First-principles data

HSE06 on r²SCAN geometries predicts that an O atom (bonded to 3 In and 1 Ga; 2.47 Å from the defect) at an O vacancy holding one H (charge +1; as H on metal; the missing O was bonded to 2 In and 1 Ga; nearest metals Ga at 2.0 Å, In at 2.1 Å, In at 2.2 Å, In at 3.4 Å and In at 3.6 Å) in amorphous In-Ga-O with In:Ga = 2:1 (remark: such values missed their lab check; a learned potential made the glass; includes a lasting rearrangement of the glass) has a ¹⁷O quadrupole coupling constant (C_Q) of -1.92 MHz.
DFT (r2SCAN) gives an O atom (bonded to 2 In and 1 Zn; 1.93 Å from the defect) at interstitial H (charge +1; as a hydroxyl; nearest metals Ga at 2.4 Å, Zn at 2.4 Å, Zn at 2.7 Å, In at 3.0 Å and In at 3.2 Å) in amorphous In-Ga-Zn oxide (In:Ga:Zn = 3:1:1) (remark: such values missed their lab check; a learned potential made the glass) a ¹⁷O quadrupole coupling constant (C_Q) of 4.32 MHz and a quadrupolar asymmetry of 0.53.
LAK on r²SCAN geometries predicts that an O atom (bonded to 3 In; to 4 In without the defect; 3.73 Å from the defect) at interstitial H (charge -1; as a hydroxyl; nearest metals In at 2.7 Å, In at 2.7 Å, In at 2.9 Å, In at 3.3 Å and In at 3.3 Å) in amorphous In-Zn oxide (In:Zn = 5:1) (remark: such values missed their lab check; a learned potential made the glass; metals trap two of the electrons, and in HSE06 such forms are almost never as stable as charge +1; includes a lasting rearrangement of the glass) has a ¹⁷O quadrupole coupling constant (C_Q) of 4.29 MHz.
LAK on r²SCAN geometries predicts that an O atom (bonded to 2 In and 1 Zn; 3.09 Å from the defect) at interstitial H (charge +1; as a hydroxyl; nearest metals Zn at 2.5 Å, Zn at 2.5 Å, Zn at 2.7 Å, Zn at 2.7 Å and In at 2.8 Å) in amorphous In-Zn oxide (In:Zn = 1:2) (remark: such values missed their lab check; a learned potential made the glass) has a ¹⁷O quadrupole coupling constant (C_Q) of -2.21 MHz.
r²SCAN with semicore states gives an O atom (bonded to 1 In and 3 Ga at 1.90 to 2.15 Å) in amorphous In-Ga-O with In:Ga = 1:2 (pristine structure from quench run 7) (remark: such values missed their lab check; a learned potential made the glass; the sign means little, as η is near 1) a ¹⁷O quadrupole coupling constant (C_Q) of -3.43 MHz.
r²SCAN with semicore states gives an O atom (bonded to 1 In, 1 Ga and 1 Zn at 1.82 to 2.12 Å) (the higher in coupling of 2 such) in amorphous 1:3:6 indium-gallium-zinc oxide (pristine structure from quench run 8) (remark: such values missed their lab check; a learned potential made the glass) a ¹⁷O quadrupole coupling constant (C_Q) of 3.95 MHz.
DFT (r2SCAN) predicts that an O atom (bonded to 4 In; 3.17 Å from the defect) at interstitial H (charge +1; as a hydroxyl; nearest metals In at 2.7 Å, In at 2.7 Å, In at 2.8 Å, Ga at 3.1 Å and In at 3.5 Å) in amorphous In-Ga oxide (In:Ga = 3:1) (remark: such values missed their lab check; a learned potential made the glass; the sign means little, as η is near 1) has a ¹⁷O quadrupole coupling constant (C_Q) of 3.10 MHz and a quadrupolar asymmetry of 0.95.
HSE06 on r²SCAN geometries predicts that an O atom (neighbours Zn at 1.92 Å (which has 4 O), Ga at 1.95 Å (4 O), In at 2.19 Å (5 O), In at 2.46 Å (6 O); 2.85 Å from the defect) at an O vacancy (charge 0; the missing O was bonded to 1 In and 2 Ga; nearest metals Ga at 1.6 Å, In at 1.7 Å, Ga at 2.2 Å, Zn at 2.9 Å and In at 3.1 Å) in amorphous 2:3:1 indium-gallium-zinc oxide (remark: such values missed their lab check; a learned potential made the glass) has a ¹⁷O quadrupole coupling constant (C_Q) of -3.05 MHz and a quadrupolar asymmetry of 0.46.
LAK on r²SCAN geometries gives an O atom (bonded to 2 In, 1 Ga and 1 Zn at 1.84 to 2.30 Å) in amorphous 2:1:3 indium-gallium-zinc oxide (pristine structure from quench run 7) (remark: such values missed their lab check; a learned potential made the glass) a ¹⁷O quadrupole coupling constant (C_Q) of 1.92 MHz.
DFT (r2SCAN) gives an O atom (bonded to 3 Ga; 2.95 Å from the defect) at interstitial H (charge +1; as a hydroxyl; nearest metals Ga at 2.5 Å, Ga at 2.6 Å, Ga at 2.7 Å, Zn at 2.9 Å and Ga at 2.9 Å) in amorphous Ga-Zn-O with Ga:Zn = 2:1 (remark: such values missed their lab check; a learned potential made the glass; includes a lasting rearrangement of the glass) a ¹⁷O quadrupole coupling constant (C_Q) of 6.03 MHz and a quadrupolar asymmetry of 0.43.
HSE06 on r²SCAN geometries predicts that an O atom (bonded to 1 In and 2 Ga; 3.83 Å from the defect) at an O vacancy (charge +2; the missing O was bonded to 1 In and 3 Ga; nearest metals Ga at 2.2 Å, Ga at 2.3 Å, Ga at 2.3 Å, In at 2.7 Å and Ga at 3.0 Å) in amorphous In-Ga-O with In:Ga = 1:1 (remark: such values missed their lab check; a learned potential made the glass; the sign means little, as η is near 1) has a ¹⁷O quadrupole coupling constant (C_Q) of 4.99 MHz.
LAK on r²SCAN geometries predicts that an O atom (neighbours Zn at 2.04 Å (which has 4 O), Zn at 2.05 Å (4 O), Zn at 2.07 Å (4 O), In at 2.07 Å (4 O); 2.31 Å from the defect) at an O vacancy (charge +2; the missing O was bonded to 2 In and 2 Zn; nearest metals In at 2.1 Å, In at 2.2 Å, Zn at 2.4 Å, Zn at 2.7 Å and Zn at 3.3 Å) in amorphous In-Zn oxide (In:Zn = 1:1) (remark: such values missed their lab check; a learned potential made the glass) has a ¹⁷O quadrupole coupling constant (C_Q) of -4.00 MHz and a quadrupolar asymmetry of 0.20.
LAK on r²SCAN geometries gives an O atom (bonded to 2 Ga and 1 Zn; 2.60 Å from the defect) at an O vacancy holding two H (charge 0; as two H on metals; the missing O was bonded to 2 Ga and 1 Zn; nearest metals Ga at 1.7 Å, Ga at 1.9 Å, Zn at 2.0 Å, Ga at 3.0 Å and Ga at 3.2 Å) in amorphous Ga-Zn oxide (Ga:Zn = 5:1) (remark: such values missed their lab check; a learned potential made the glass) a ¹⁷O quadrupole coupling constant (C_Q) of 4.40 MHz.
HSE06 on r²SCAN geometries gives an O atom (bonded to 2 In and 2 Zn; to 1 In and 2 Zn without the defect; 3.02 Å from the defect) at interstitial H (charge -1; as a hydroxyl; nearest metals In at 2.2 Å, In at 2.5 Å, Zn at 2.5 Å, In at 2.9 Å and Zn at 3.2 Å) in amorphous In-Zn-O with In:Zn = 2:1 (remark: such values missed their lab check; a learned potential made the glass; it may ionize in a larger cell; metals trap two of the electrons, and in HSE06 such forms are almost never as stable as charge +1) a ¹⁷O quadrupole coupling constant (C_Q) of -3.28 MHz.
HSE06 on r²SCAN geometries predicts that an O atom (bonded to 3 Ga; 3.31 Å from the defect) at an O vacancy holding one H (charge -1; as H on metal; the missing O was bonded to 2 Ga and 1 Zn; nearest metals Ga at 1.3 Å, Ga at 1.7 Å, Zn at 2.1 Å, Ga at 3.0 Å and Ga at 3.5 Å) in amorphous 1:4:1 indium-gallium-zinc oxide (remark: such values missed their lab check; a learned potential made the glass; metals trap two of the electrons, and in HSE06 such forms are almost never as stable as charge +1) has a ¹⁷O quadrupole coupling constant (C_Q) of 6.07 MHz.
HSE06 on r²SCAN geometries predicts that an O atom (bonded to 3 Ga; 2.94 Å from the defect) at an O vacancy (charge +2; the missing O was bonded to 3 Ga; nearest metals Ga at 1.6 Å, Ga at 2.1 Å, Ga at 2.7 Å, Ga at 2.7 Å and In at 3.2 Å) in amorphous InGaZnO4 (cooled at 3 K/ps) (remark: such values missed their lab check; a learned potential made the glass; includes a lasting rearrangement of the glass) has a ¹⁷O quadrupole coupling constant (C_Q) of 5.30 MHz.